- diamond cubic Si, Sc in an interstitial position (Sc_i), charge +1, spin 1, about C3v symmetry, nucleus: Si with 4 Si at 2.35 to 2.36 Å, 4.53 Å from the atom with the most spin, mean of 6 alike: HSE06 (remark: the ground state is unsure; the isotropic part lacks core polarization) ²⁹Si Fermi contact term -12.3 MHz, ²⁹Si dipolar hyperfine coupling T (A∥ = a_iso + 2T) -0.18 MHz
- 4H-SiC, Si-site Mg (Mg_Si), 4H polytype, charge 0, spin 1, on the quasi-cubic site of Si, about Cs symmetry, nucleus: Si with 4 C at 1.86 to 1.90 Å, 1.86 Å from the atom with the most spin: HSE06 (remark: the isotropic part lacks core polarization) ²⁹Si Fermi contact term 14.4 MHz, ²⁹Si dipolar hyperfine coupling T (A∥ = a_iso + 2T) 0.12 MHz